DFT results

crystal & space group & system & functional & remark & result \\
\hline
CH2CHCH adsorbate on the silicon-terminated (111) face of CoSi2 already covered by 16.1 additional silicon atoms per square nanometer & - & slab area 1.12 × 10⁻¹⁴ cm² per cell & r²SCAN+rVV10//rev-vdW-DF2 & the same calculation in rev-vdW-DF2 missed its lab check on clean surfaces & ΔE_form (ref. CH4(g) and H2(g)) 2.76 eV; ΔE_ads relative to the clean surface (positive = weaker adsorption) -0.11 eV \\
amorphous In-Zn oxide (In:Zn = 1:2) & - & In atom (neighbours O at 2.06, 2.09, 2.10, 2.10 and 2.32 Å; nearest metal Zn at 2.85 Å; 2.62 Å from the defect) at interstitial H (charge 0; as H on metal; nearest metals Zn at 2.2 Å, In at 2.5 Å, In at 2.6 Å, In at 2.9 Å and Zn at 3.0 Å) & DFT (r2SCAN) & a learned potential made the glass; the structure isn't a minimum in HSE06; this method's Ga and In couplings were 30 to 70% too small in two measured radicals; the isotropic part lacks core polarization; this form is never the stable one in HSE06 & ¹¹⁵In Fermi contact hyperfine coupling -73.7 MHz; ¹¹⁵In HFCC (smallest-magnitude principal component) -72.8 MHz; ¹¹⁵In hyperfine coupling tensor principal component (intermediate in magnitude) -73.9 MHz; largest-magnitude principal value of the ¹¹⁵In hyperfine tensor -74.4 MHz \\
Ta at the Σ5 (210)[001] symmetric tilt grain boundary in fcc Cu & - & substituting on the most open Cu site, one solute atom per 0.86 nm² & DFT (r2SCAN) & this method missed its lab check & E_seg relative to a substitutional site in bulk Cu (negative if bound) -0.55 eV \\
the gas-phase dissociative electron attachment e⁻ + Os(OH)3 → Os(OH)2⁻ + OH & - & - & ωB97M-V//ωB97X-D3(BJ) & not checked against measurements & reaction threshold energy from thermochemistry at 0 K 1.94 eV \\
gaseous C6F6 & - & name: hexafluorobenzene & binary-encounter-Bethe (BEB) theory on Hartree-Fock orbitals with an ωB97M-V threshold & not checked against measurements & Maxwellian electron-impact ionization rate coefficient at Te = 2 eV 1.8e-16 m³/s; Maxwellian electron-impact ionization rate coefficient at Te = 3 eV 1.4e-15 m³/s; Maxwellian electron-impact ionization rate coefficient at Te = 5 eV 9.9e-15 m³/s; Maxwellian electron-impact ionization rate coefficient at Te = 10 eV 6.2e-14 m³/s \\
one NO molecule on free-standing pristine hexagonal bilayer SiO2 & - & - & transition-state theory on RPBE-D3(0) on r²SCAN+rVV10 geometries & not checked against measurements; rough, by a factor of ten or more; no tunnelling & log10 of the number of permeation-barrier crossings per pore per second from feed gas at 1 bar and 25 °C -7.9; log10 of the number of permeation-barrier crossings per pore per second from feed gas at 1 bar and 400 °C -0.7 \\
a-InGaO (In:Ga = 3:1) & - & In atom (bonded to 5 O at 2.02 to 2.34 Å), defect-free quenched configuration #2 & HSE06 on r²SCAN geometries & such values missed their lab check, which had only other elements; a learned potential made the glass & ¹¹⁵In nuclear quadrupole coupling constant (C_Q) 381 MHz \\
a-Si3N4 with 4.3 NH2/nm² and 4.3 NH/nm² & - & etch step (*N)3SiF + H2O(g) → (*N)2SiF(OH) + *NH (H2O breaking the Si-N back bond), Si site, starting coordination 1 F (1.61 Å) + 3 N (1.74, 1.74, 1.75 Å), rupture of the 1.74 Å bond, lateral cell area 1.16 nm² & HSE06-D3(BJ)//r²SCAN+rVV10 & one patch of a glass that a learned potential made; one site of one small amorphous model; the surface is metastable, as it has a lower form & calculated HOMO–LUMO gap of the thin slab before the step, including surface states 4.51 eV; slab HOMO energy vs. vacuum before the reaction step -5.37 eV; lowest unoccupied orbital energy of the initial slab on the absolute vacuum scale -0.86 eV; calculated band gap of the thin slab at the transition state, including surface states 4.38 eV \\
reaction Ru(Me-amd)2(CO)2* → Ru(Me-amd)(CO)2* + Me-amd* on Ru(10-15) & - & Me-amd: N,N'-dimethylacetamidinate & rev-vdW-DF2 & this method puts whole depositions too far uphill & reaction energy with each species adsorbed separately -1.55 eV \\
amorphous oxide with a metal composition of In:Ga:Zn = 10:1:1 & - & O atom (neighbours Ga at 1.86 Å (which has 4 O), In at 2.15 Å (6 O), In at 2.20 Å (6 O), In at 2.32 Å (7 O)), defect-free quenched configuration #1 & r²SCAN ΔSCF & not checked against measurements; a learned potential made the glass & EB(O 1s) − ⟨EB(O 1s, defect-free film)⟩ -0.10 eV \\
SiN adsorbed on Co/Si-terminated CoSi(100) & - & - & optB88-vdW//rev-vdW-DF2 & the same calculation in rev-vdW-DF2 missed its lab check & ΔEf (vs. NH3(g), SiH4(g), H2(g)) 0.00 eV \\
gas-phase dissociative electron attachment e⁻ + MoCl2(OEt) → MoCl(OEt)⁻ + Cl & - & - & PBE0-D3(BJ)//ωB97X-D3(BJ) & not checked against measurements & reaction threshold energy from thermochemistry at 0 K 2.77 eV \\
tetragonal (P42/nmc) phase of ZrO2 doped with Sc on 6.25% of cation sites, with 1.56% of the O sites vacant for charge compensation & - & on a (111) polar-phase template at -1% epitaxial strain, in its own energetically favored orientation, one Zr30Sc2O63 quasirandom configuration & r²SCAN+rVV10 & - & density (ρ) 5.978 g/cm³; effective frequency of the polar phonons 215 cm^-1 \\
vanadium (V) & Im-3m & interstitial O (O_i) diffusion, p(O2) = 1 bar, dilute-solution approximation, compound formation neglected & PBEsol + harmonic transition-state theory on rescaled r²SCAN geometries and vibrations & the same calculation in r2SCAN missed its lab check on diffusivities; run without spin, though r2SCAN would give the crystal moments; beyond the dilute limit, so only a formal value & common logarithm of the permeability coefficient in atoms per metre per second at 100 °C 61.7; common logarithm of the permeability coefficient in atoms per metre per second at 400 °C 42.1; common logarithm of the permeability coefficient in atoms per metre per second at 800 °C 33.1 \\
rutile germanium dioxide & P42/mnm & Ga-on-Ge substitution (GaGe), [defect] = 1×10²⁰ cm⁻³, q = -1, ignoring scattering from mobile carriers & HSE06 (partly with r²SCAN force constants) + T-matrix and Boltzmann transport & the same calculation in r2SCAN missed its lab check on dopants that give free carriers; the defect's scattering is probably a little low & average inverse relaxation time for phonon-defect scattering at 1.5 THz 0.026 ns⁻¹; average inverse relaxation time for phonon-defect scattering at 2 THz 0.079 ns⁻¹; average inverse relaxation time for phonon-defect scattering at 3 THz 0.53 ns⁻¹; average inverse relaxation time for phonon-defect scattering at 4 THz 4.5 ns⁻¹; average inverse relaxation time for phonon-defect scattering at 6 THz 19 ns⁻¹; average inverse relaxation time for phonon-defect scattering at 8 THz 24 ns⁻¹ \\
substrate-free Hf0.5Zr0.5O2 film 6 cation layers thick, cut parallel to the (110) plane of the tetragonal P42/nmc crystal & - & indexed with a = 3.6 Å, b = 3.6 Å, c = 5.2 Å, Hf and Zr on alternating planes, each surface with 1 × (2 Cl in place of one O) per 26 Å² & PBEsol on r²SCAN+rVV10 geometries & not checked against measurements & E_rel of the parent crystal (reference: bulk monoclinic P21/c) 106.6 meV per cation \\
monoclinic HfO2 & P21/c & Rh on Hf's site, net spin 1 μB at charge -2 and 0 μB at charge -3, in a metastable form at charge -2 & DD-r²SCAN & such barriers missed their lab check, and real ones can be far lower & ΔEb for electron capture, q = -2 (classical, from potential energy curves along the configuration coordinate) 0.22 eV; Marcus-theory energy barrier to electron capture, initial charge -2 0.18 eV \\
O vacancy with extra NH, near the a-Al2O3/a-InGaZnO4 interface & - & 0.7 Å from interface 2 on the amorphous InGaZnO4 side & HISS & one site in one model; not checked against measurements & NH binding energy (positive = bound) vs. the free radical, charge state +1 before and after 4.64 eV; NH binding energy (positive = bound) vs. the free radical, charge state 0 before and after 5.75 eV \\
the reaction MoO2F2* → MoO2F* + F* on Mo(110) & - & - & harmonic transition-state theory on optB88-vdW//rev-vdW-DF2 & the same calculation in rev-vdW-DF2 missed its lab check on barriers; the saddle has no imaginary mode on a rigid slab; it probably has a faster way to split & log10(kf/s⁻¹) at 200 °C 8.7; log10(kf/s⁻¹) at 300 °C 9.4; log10(kf/s⁻¹) at 400 °C 10.0; base-10 logarithm of the per-site reverse rate constant in s⁻¹ at 300 °C and unit coverages 6.3; log₁₀ of the surface reaction probability per collision from the gas phase at 300 °C 0.0 \\
second transition state in the aqueous oxidation of the Si-C bond of SiF3-CH3 (a cluster model of a low-k organosilicate) by H2SO5 & - & 3 further explicit waters, etchant at 1 mol/L, its parts already together, multistep oxidation; at this point: C-O forms, Si-C breaks, O-O breaks and H transfer & ωB97M-V/SMD//B3LYP-D4 & probably too high, as this functional overestimates saddles with a long O-O bond & Si-C Wiberg bond order (bond to the leaving group) 0.51; IAO partial charge of the central Si 1.97 e; intrinsic atomic orbital (IAO) charge of the departing carbon -0.79 e \\
baddeleyite (zirconia) & - & Si-on-Zr substitution (SiZr), M_tot = 1 μ_B at q = +1, M_tot = 0 μ_B at q = 0, metastable state at q = +1 & hybrid DFT (HSE06) & such barriers missed their lab check, and real ones can be far lower & ΔEb for electron capture, q = +1 (classical, from potential energy curves along the configuration coordinate) 1.17 eV \\
dissociation of [Fe(NH2OH)(H2O)5]³⁺ into [Fe(NH2O)(H2O)5]²⁺ and H⁺ in water & - & ligand, in any protonation state: hydroxylamine & r²SCAN-D4/SMD//B3LYP-D4 with 12 explicit outer waters & the same calculation in ωB97M-V/SMD missed its lab check; the method's mean absolute error on like measurements is 2.6 log units; a ligand is largely a radical, so the oxidation state is only formal & acid ionization constant (pK_a) at 25 °C 7.6 \\
a-InGaZnO4 cooled at a rate of 3 × 10¹² K/s & - & O atom (bonded to 1 In and 2 Ga; 3.58 Å from the defect) at an O vacancy (charge +2; the missing O was bonded to 2 Ga and 2 Zn; nearest metals Ga at 2.1 Å, Zn at 2.2 Å, Zn at 2.3 Å, Ga at 2.3 Å and In at 3.4 Å) & DFT (r2SCAN) & not checked against measurements; a learned potential made the glass; without the cell's charged background, about 0.2 eV higher per unit of positive charge; with the core hole its sign may differ & ΔEB(O 1s, initial state) with respect to the pristine-film O average 0.08 eV; initial-state O 1s core-level shift (CLS) from the same atom's binding energy in the pristine structure 0.41 eV \\
Al3Ni & Pnma & averaged over orientations, single crystal with fully diffuse surfaces & PBEsol + a Boltzmann size-effect model & not checked against measurements; its bulk resistivity comes from a calculation that missed its lab check & electrical resistivity as a 5 nm thin film at 295 K 27.8 μΩ cm; electrical resistivity as a 10 nm thin film at 295 K 20.6 μΩ cm; electrical resistivity as a 20 nm thin film at 295 K 16.6 μΩ cm; electrical resistivity as a 50 nm thin film at 295 K 14.2 μΩ cm \\